Calculated properties

OH-terminated amorphous SiO2 (4.1 OH nm⁻²), full inhibitor layer of phenol (bound by phenol + OH* → C6H5O* + H2O), in-plane cell area 1.45 nm², areal density of 4.1 molecules/nm²; r2SCAN+rVV10 (remark: one patch of a glass that a learned potential made; the slab has a lower form; this layer may not form); ⟨d(O–Si)⟩ for bonds to the surface 1.62 Å; mean Bader charge of the largest adsorbed fragment of a molecule -0.83 e; Δμ_z of the cell relative to the uninhibited surface, with z along the outward normal and positive meaning positive end outward 0.44 e Å